Calculated properties

| Formula | Symmetry | System | Functional | Remark | Result |
|---|---|---|---|---|---|
| Pb3SnO | Pm-3m | - | DFT-PBEsol | - | bulk modulus 62 GPa |
| ordered PdIn0.5Ga0.5 | P4/mmm | - | DFT-PBEsol | - | elastic constant C44 48.57 GPa; Drude plasma energy (mean over directions) 7.125 eV; Drude plasma energy (in the basal plane) 7.354 eV; resistivity times mean free path, ρλ (mean over directions) 8.817 10⁻¹⁶ Ω m²; resistivity times mean free path, ρλ (in the basal plane) 8.122 10⁻¹⁶ Ω m²; resistivity times mean free path, ρλ (along c) 10.64 10⁻¹⁶ Ω m² |
| AlNi4Y | Cmmm | - | DFT-PBEsol | without LO-TO splitting | top optical phonon 404 cm⁻¹ |
| AlBr2 | C2/m | - | HSE06+D3 | - | lowest optical phonon at the zone centre (negative if imaginary) 28.53 cm⁻¹ |
| SSe5Zr3 | P3m1 | - | GFN1-xTB (tight binding) | doubtful: it relaxed to a cell whose proportions differ from the given one's by over 8%; without LO-TO splitting | top optical phonon 254 cm⁻¹ |
| Sn2GeSi | R3m | -1.5% biaxial strain in the (0001) plane | DFT-PBEsol | - | volume 27 Å³ per atom |
| Cu3S2TaTe2 | Cmm2 | - | DFT-r2SCAN | - | density 6.091 g/cm³; mean distance to the nearest neighbour 2.396 Å; lattice constant a 7.976 Å; lattice constant b 8.299 Å; lattice constant c 5.691 Å; mean distance from the Ta site to its 2 nearest neighbours 2.305 Å |
| ordered Ga0.8Al0.2Sb0.8As0.2 | I-4m2 | - | DFT-PBEsol | - | energy of formation -0.1 eV per atom |
| ordered Al0.75In0.25P | Cm | - | DFT-PBEsol | - | volume 22 Å³ per atom |
| Au2Pt | C2/m | +2.4% strain along the [100] axis, no transverse cell relaxation | DFT-r2SCAN | - | density of states within about 0.2 eV of the Fermi level 0.470 states/eV per atom; energy relative to the unstrained cell 6.396 meV/atom; uniaxial stress, positive in tension 4.816 GPa |
| ScPt2Zn2Ga2 | R-3m | - | DFT-PBEsol | - | elastic constant C33 212.6 GPa; elastic constant C44 21.33 GPa; Poisson's ratio (Hill average) 0.368; longitudinal speed of sound in a polycrystal 4.255 km/s; transverse speed of sound in a polycrystal 1.944 km/s; elastic Debye temperature 259.1 K |
| Ga8Sb5As3 | I-4m2 | - | DFT-r2SCAN | - | mean lattice thermal conductivity at 300 K 21.10 W/(m K); lattice thermal conductivity across the c axis at 300 K 20.92 W/(m K); lattice thermal conductivity along the c axis at 300 K 21.47 W/(m K); mean lattice thermal conductivity at 300 K with a single isotope of each element 21.46 W/(m K) |